{"formula": "Pb4SnS4Se", "sg": "C2/m", "case": "neutral Sn-on-Pb antisite (next to 6 S), 30-atom cell", "xc": "r2SCAN", "average displacement of first-nearest-neighbor atoms away from the defect site [angstrom]": -0.045}
{"formula": "CaRh2Ge2", "sg": "P4/nmm", "case": "neutral Rh vacancy (5-fold site), 30-atom cell, from the pure elements", "xc": "AM05", "remark": "doubtful: it includes the strain energy of another functional's geometry", "formation energy E_f [eV]": 1.37}
{"formula": "AlMgCa", "sg": "C2/m, #12", "xc": "r2SCAN", "unit-cell edge length a [angstrom]": 10.21, "b [angstrom]": 5.905, "unit cell dimension c [angstrom]": 5.950}
{"formula": "AlGaScN3", "sg": "P63mc, #186", "case": "point defect C_N (next to 3 Al and 1 Sc), 1 in 18", "xc": "r2SCAN", "unit-cell edge length a [angstrom]": 3.277, "unit cell dimension c [angstrom]": 15.67, "average of the 4 shortest interatomic distances from the doping site [angstrom]": 2.074, "relative change in volume per atom [%]": 0.824}
{"formula": "Sc4Ga3Si", "sg": "Pmm2", "case": "Ge substituting for Si, 1 in 4", "xc": "PBEsol", "DOS within ~0.4 eV of EF [states/eV per atom]": 0.740}
{"formula": "Ni3Co8Rh5", "sg": "P3m1, #156", "case": "point defect Pt_Co (site 1 of 8), 12.5% Pt", "xc": "AM05", "DOS within ~0.4 eV of EF [states/eV per atom]": 1.223, "spin polarization around the Fermi energy [%]": -25.02, "total spin moment ms of the cell [μB]": 15.8, "highest spin moment of any atom [μB]": 1.787}
{"formula": "Mn4RuCo3", "sg": "Pmmm", "case": "Zn substituting for Co (site 1 of 2), 1 in 12", "xc": "r2SCAN+rVV10", "substitution energy E_sub [eV]": 0.05}
{"formula": "BiKSeTe", "sg": "R3m, #160", "xc": "GAM", "lowest zone-center optical phonon frequency (negative if imaginary) [cm⁻¹]": 30.68}
{"formula": "AuPdPt4", "sg": "P4/mmm, #123", "xc": "EAM (force field)", "remark": "without LO-TO splitting", "highest phonon wavenumber at q = 0 (without LO–TO splitting) [cm⁻¹]": 180}
{"formula": "HgCu2GeSSe3", "sg": "Cm, #8", "case": "point defect Ag_Cu, 1 in 8", "xc": "HSE06", "calculated maximum gap around the Fermi energy [eV]": 0.599, "calculated E_LUMO − E_HOMO [eV]": 0.599}
{"formula": "Al5Ba5P", "sg": "P-6m2, #187", "case": "neutral point defect V_Ba (9-fold site), 44-atom cell, from the pure elements", "xc": "r2SCAN", "formation energy E_f [eV]": 0.61}
{"formula": "CaRbCsCl4 (100)", "sg": "I4mm, #107", "case": "13.3 Å film", "xc": "GAM", "remark": "doubtful: it includes the strain energy of another functional's geometry", "γ_surf [J m-2]": 0.18}
{"formula": "Cu2LaMgSi2", "sg": "C2/m, #12", "xc": "r2SCAN", "unit-cell edge length a [angstrom]": 7.179, "b [angstrom]": 4.144, "unit cell dimension c [angstrom]": 7.162}
{"formula": "In3Pd4Mg2", "sg": "P-3m1, #164", "case": "neutral point defect Mg_Pd (8-fold site), 36-atom cell", "xc": "r2SCAN+SOC", "DOS within ~0.4 eV of EF [states/eV per atom]": 0.318}
{"formula": "InZn3CuS5", "sg": "P1, #1", "case": "point defect Ga_In (site 1 of 2), 1 in 4", "xc": "BLYP", "remark": "doubtful: it includes the strain energy of another functional's geometry", "substitution energy E_sub [eV]": -0.24}
{"formula": "TiHf3C2N2", "sg": "P4/mmm, #123", "case": "neutral point defect N_C (next to 6 Hf), 32-atom cell", "xc": "r2SCAN", "average displacement of first-nearest-neighbor atoms away from the defect site [angstrom]": 0.018, "largest atomic shift in the host crystal [angstrom]": 0.023}
{"formula": "Co8N", "sg": "Fm-3m, #225", "case": "point defect P_N, 1 in 4", "xc": "HSE06", "total spin moment ms of the cell [μB]": 56.63, "highest spin moment of any atom [μB]": 2.144}
{"formula": "Bi4Ba10O3", "sg": "I4/mmm, #139", "case": "point defect Pb_Bi (9-fold site), 1 in 8", "xc": "PBEsol", "substitution energy E_sub [eV]": 0.77}
{"formula": "W2Mo2GeSi7", "sg": "P4mm", "case": "neutral Mo vacancy (next to 10 Si), 48-atom cell, from the pure elements", "xc": "HSE06", "remark": "doubtful: it includes the strain energy of another functional's geometry", "formation energy E_f [eV]": 4.65}
{"formula": "AlAgMg2S4", "sg": "I-42m, #121", "xc": "MACE-MPA-0 (machine-learned potential)", "lowest zone-center optical phonon frequency (negative if imaginary) [cm⁻¹]": 58.96}
{"formula": "Sn3ZnMg4", "sg": "P4/mmm, #123", "xc": "PBEsol", "volume per atom [Å³ per atom]": 21.8}
{"formula": "Au4Cu4Ge", "sg": "I4/mmm", "case": "(001) surface, 5.7 Å film", "xc": "rev-vdW-DF2", "remark": "doubtful: it includes the strain energy of another functional's geometry", "γ_surf [J m-2]": 1.21}
{"formula": "PdRb2Cl3I", "sg": "Amm2, #38", "xc": "r2SCAN+rVV10", "volume per atom [Å³ per atom]": 33.5}
{"formula": "Rh2NiGa3", "sg": "P4/mmm", "case": "(110) surface, 8.5 Å film", "xc": "SG4", "E_vac − EF [eV]": 4.70}
{"formula": "Pt2Ta", "sg": "Cmcm, #63", "xc": "PBEsol", "E_form [eV atom⁻¹]": -0.76}
{"formula": "AgMgBa", "sg": "Pnma, #62", "xc": "r2SCAN", "E_form [eV atom⁻¹]": -0.20}
{"formula": "NbTa4CN4", "sg": "P3m1, #156", "case": "neutral point defect Ta_Nb, 40-atom cell, from the pure elements", "xc": "PBEsol", "formation energy E_f [eV]": -0.04}
{"formula": "HfNb6Mo2", "case": "(001) film, about 9 Å thick (on the ordered crystal's own axes)", "xc": "HSE06", "calculated band gap [eV]": 0.00}
{"formula": "PtRh3 (110)", "sg": "P4/mmm, #123", "case": "7.6 Å film", "xc": "TASK", "DOS within ~0.2 eV of EF [states/eV per atom]": 1.625}
{"formula": "In4P3Sb", "sg": "P1", "case": "Se substituting for Sb (site 1 of 2), 1 in 4", "xc": "r2SCAN", "unit-cell edge length a [angstrom]": 4.270, "b [angstrom]": 7.462, "unit cell dimension c [angstrom]": 14.61, "average of the 4 shortest interatomic distances from the doping site [angstrom]": 2.735, "relative change in volume per atom [%]": -0.382}
{"formula": "Ti2MgC (11-20)", "sg": "P63/mmc, #194", "case": "7.7 Å film", "xc": "r2SCAN", "E_vac − EF [eV]": 3.46}
{"formula": "RhSbSe4", "sg": "C2/m, #12", "case": "2D slab, 3 layers", "xc": "HISS+SOC", "ionization potential (IP) [eV]": 6.27}